Computed values

compound  symmetry  system  method  remark  result
bare W(110)  -  reaction Mo(CO)6 → Mo(CO)5* + CO* at a full inhibitor layer of ethanol (bound by EtOH → C2H5O* + ½ H2; 6.7 per nm²), less one molecule per cell,, 1.48 nm² cell, gas at 10 Pa  transition-state theory on rev-vdW-DF2//r²SCAN+rVV10  not checked against measurements; from a constrained structure, not a true saddle; the inhibitors move aside, over an unknown barrier; the reference layer relaxed to a lower form; the top may be a constrained point on the way into the layer; with estimated vibrations  Arrhenius activation energy of the reaction from the adsorbed state (250 °C) 2.19 eV; log10 of the rate constant of the reaction from the adsorbed state in s⁻¹ (250 °C) -10.7; log10 of the reaction probability per collision (250 °C) -25.8
Si₄O₅N₂/Si(001) interface with a nearby oxygen vacancy  -  layer: amorphous Si₄O₅N₂, distance from interface 1: 2.8 Å, bonded atoms: 2 Si  HISS  one site in one model; one charge is only metastable; includes a wider rearrangement of the stack; not converged with the cell's size; the same calculation in HSE06 missed its lab check  transition level above valence band of Si (+2/0) -0.38 eV; transition level above valence band of Si (+1/0) -0.57 eV
amorphous Si₃N₄ with 4.3×10¹⁴ cm⁻² NH₂ and 4.3×10¹⁴ cm⁻² NH  -  reaction Mo(MeCp)(CO)2(NO) → Mo(MeCp)(CO)(NO)* + CO (Mo(MeCp)(CO)2(NO) = dicarbonyl(methylcyclopentadienyl)(nitrosyl)molybdenum) at a full inhibitor layer of acetic acid (bound by AcOH + NH2* → C2H3O2* + NH3; 4.3 per nm²), cell footprint 1.16 nm², gas pressure set to 10 Pa  transition-state theory on r²SCAN+rVV10  not checked against measurements; an unconfirmed saddle; its edge-sharing tetrahedra may be unusually reactive; one patch of a glass that a learned potential made; the slab has a lower form; with estimated vibrations  log10 of the prefactor of the reaction from the adsorbed state in s⁻¹ (250 °C) 12.4; log10 of the rate constant of the reaction from the adsorbed state in s⁻¹ (250 °C) -12.6
gaseous GaH(NH2)2  -  name: diamidohydridogallium  PBE0-D3(BJ)//ωB97X-D3(BJ)  not checked against measurements; the ion is at best metastable  adiabatic electron affinity -0.26 eV; anion vertical detachment energy 0.55 eV
EtI adsorbed on Si(100)-(2×1), with one OH and one H on each dimer, and every OH on the same side of the row  -  coverage 0.85 per nm², intact  rev-vdW-DF2//r²SCAN+rVV10  not checked against measurements  adsorption energy (negative if bound) -0.43 eV
Ru monomer on Ta(110) with a quarter of the first-layer atoms replaced by Ag  -  -  transition-state theory on RPBE with r²SCAN+rVV10's prefactor  not checked against measurements; the added element's arrangement is assumed; the prefactor is assumed, and may be tenfold off  rate per path of exchange with a surface atom (25 °C) 2.1e-11 s⁻¹; rate per path of exchange with a surface atom (100 °C) 9.2e-07 s⁻¹; rate per path of exchange with a surface atom (250 °C) 0.18 s⁻¹; rate per path of exchange with a surface atom (400 °C) 160 s⁻¹
pyridine adsorbed on hydroxylated monoclinic HfO2(-111), with 2.3 terminal OH and 2.3 bridging OH per nm²  -  molecular adsorption, coverage 0.76 nm⁻²  rev-vdW-DF2//r²SCAN+rVV10  not checked against measurements  adsorption energy (negative if bound) -1.29 eV
H-passivated Si₀.₅Ge₀.₅(100)-2×1 (one H on every dimer atom) after an uptake of 1.6 HF/nm²  -  recoil ejection of SiF2 from the surface, kick along the outward normal to the group SiF2 as a whole, which has 1 Si-Si and 1 Si-Ge bonds to the surface and whose Si lies 1.45 Å below the highest atom, 1.22 nm² cell at 0 K  r²SCAN  not checked against measurements  frozen-atom removal energy (to take neutral SiF2 far away with every atom frozen) 3.48 eV
Mo  #229  (110)[001] shear loading, all other σij = 0  RPBE  not checked against measurements  engineering shear strain at the peak stress 31.5 %
compacted amorphous SiO₂  -  one HCl molecule, guest at the saddle point in one glass model's migration bottleneck, inside a ring with 9 Si and 9 O members, centred 1.99 Å from the nearest atom before gas insertion, tightest contact H to O 1.51 Å  r²SCAN+rVV10  the glass is a bond-switching model; for the intact gas, which may also react with the glass; the top is approximate, as no saddle converged  harmonic wavenumber of the guest with the glass held still (highest mode) 2030 cm-1; harmonic wavenumber of the guest with the glass held still (2nd highest mode) 1020 cm-1; harmonic wavenumber of the guest with the glass held still (3rd highest mode) 660 cm-1; harmonic wavenumber of the guest with the glass held still (4th highest mode) 320 cm-1; harmonic wavenumber of the guest with the glass held still (5th highest mode) 250 cm-1
P21/c monoclinic phase of HfO₂ with Mg dopants at 3.12% of cation sites and charge-neutralizing O vacancies at 1.56% of sites  -  lattice-matched to the polar phase's (111) plane under -1% biaxial strain, own minimum-energy orientation, cation disorder from a single Hf₃₁MgO₆₃ SQS  r²SCAN+rVV10  not checked against measurements; the monoclinic phase is strongly distorted  shortest edge of the pseudocubic cell 5.032 Å; middle edge of the pseudocubic cell 5.148 Å; longest edge of the pseudocubic cell 5.353 Å
gas-phase dissociation SiH2Et2 → SiHEt2 + H  -  -  CCSD(T)//ωB97X-D3(BJ)  not checked against measurements  bond dissociation energy at 0 K 3.97 eV
the gas-phase reaction TiCpBr3 → TiCpBr2 + Br  -  -  r²SCAN-D4//PBE0-D3(BJ)  -  bond dissociation enthalpy at 298 K 309.2 kJ/mol
F⁻ production by DEA to gas-phase RuF(CO)₄ with Ru(CO)₄ as the neutral fragment  -  -  r²SCAN-D4//ωB97X-D3(BJ)  not checked against measurements  thermochemical threshold energy at 0 K 0.31 eV
SiI₃ adsorbed on NiSi(111) exposing both Ni and Si atoms  -  -  rev-vdW-DF2  this method missed its lab check  formation energy (against HI(g), SiH4(g) and H2(g)) -3.73 eV
Si-Sn bond oxidation in an aqueous medium with HO₂⁻ as the oxidant (SiGeSn represented by a SiF₃-SnH₃ cluster)  -  1 M etchant, +3 explicit H2O, multi-step oxidation  PBE0-D3(BJ)/SMD//B3LYP-D4  this method missed its lab check  Gibbs energy of the reactant complex relative to the separated reactants (25 °C) 23.7 kJ/mol; Gibbs energy of the first transition state relative to the separated reactants (Si-O forms and H transfer, 25 °C) 25.9 kJ/mol; Gibbs energy of the first intermediate relative to the separated reactants (adduct, 25 °C) -53.7 kJ/mol; Gibbs energy of the second transition state relative to the separated reactants (Si-Sn breaks, 25 °C) -34.1 kJ/mol; Gibbs energy of the second intermediate relative to the separated reactants (with the bond broken and a new group on the center, 25 °C) -61.5 kJ/mol; Gibbs energy of the third intermediate relative to the separated reactants (with the bond broken and a new group on the center, 25 °C) -43.6 kJ/mol
a-InGaZnO₄ at a low density of 4.75 g/cm³  -  O atom (bonded to 2 Ga and 1 Zn; 3.56 Å from the defect) at interstitial H (charge -1; as a hydroxyl; nearest metals Ga at 2.4 Å, Zn at 2.7 Å, In at 2.7 Å, In at 2.9 Å and Ga at 2.9 Å)  r²SCAN  not checked against measurements; a learned potential made the glass; it may ionize in a larger cell; metals trap two of the electrons, and in HSE06 such forms are almost never as stable as charge +1; without the cell's charged background, about 0.2 eV higher per unit of positive charge; with the core hole its sign may differ  initial-state O 1s binding-energy shift (relative to its element's mean in the defect-free film) 0.32 eV; initial-state O 1s binding-energy shift (relative to the same atom without the defect) -0.17 eV
gaseous ZrCp2Cl⁻  -  singlet, anion of: chlorobis(cyclopentadienyl)zirconium  B2GP-PLYP-D3(BJ)//ωB97X-D3(BJ)  a ground state's spin is unsure  electronic energy of the triplet relative to the singlet 0.18 eV
amorphous phase of In-Ga-Zn-O with 10:1:1 cation stoichiometry  -  O atom (bonded to 2 In and 1 Ga; 2.83 Å from the defect) at an O vacancy holding two H (charge 0; as two H on metals; the missing O was bonded to 3 In; nearest metals In at 1.7 Å, In at 2.3 Å, In at 2.3 Å, In at 3.1 Å and In at 3.6 Å)  r²SCAN  not checked against measurements; a learned potential made the glass; with the core hole its sign may differ  initial-state O 1s binding-energy shift (relative to its element's mean in the defect-free film) 0.72 eV; initial-state O 1s binding-energy shift (relative to the same atom without the defect) -0.14 eV
Al(CH₃)₂Cl on nitrogen-covered, Al-terminated θ-CuAl₂(001) (N coverage 10.9 nm⁻²)  -  lateral cell area: 1.46 nm²  r²SCAN+rVV10//rev-vdW-DF2  the same calculation in rev-vdW-DF2 missed its lab check on clean surfaces; the surface itself rearranges; may include a further rebuilding of the surface  adsorption energy (negative if bound) -2.47 eV
ion-pair production in the gas phase (e + SiCl₂(AsH₃) → SiCl(AsH₃)⁺ + Cl⁻ + e)  -  -  ωB97M-V//ωB97X-D3(BJ)  not checked against measurements  thermochemical threshold energy at 0 K 7.15 eV
one W atom on free-standing pristine monolayer 1T-HfSe2  -  at the transition state for passing through  r²SCAN+rVV10  -  deformation energy of the sheet 4.59 eV
amorphous Al2SiO5  -  reaction Si-O + NH3 → Si-NH2 + H-O of one molecule with one Si-O bond, at one 1.6 Å bond picked for a low product, with the attacked Si bonded to 4 O, and the leaving O to 1 Si and 1 Al at an angle of 156° to the bond  transition-state theory on r²SCAN+rVV10  not checked against measurements; a learned potential made the glass; other bonds change too; the search is unsure in glasses with a metal; the highest of 3 saddles; rough, as the saddle's unstable mode wasn't resolved; a higher saddle may lie on the way; no tunnelling or back reaction  log10 of the rate per bond in s⁻¹ (in equilibrium with the gas at 1 bar, 400 °C) -5.1; log10 of the rate per bond in s⁻¹ (in equilibrium with the gas at 1 bar, 900 °C) -0.8
one Li atom on suspended single-layer 1H-TaS₂ with one O substituting for S on the upper side  -  -  RPBE on rev-vdW-DF2 geometries  the same calculation in r2SCAN+rVV10 missed its lab check  binding energy (at its deepest site, against the free atom, positive if bound) 3.42 eV; energy relative to the free atom (at the transition state for passing through) 0.38 eV; energy relative to an adatom on the pristine sheet (at its deepest site) -0.16 eV; energy relative to an adatom on the pristine sheet (at the transition state for passing through) 3.64 eV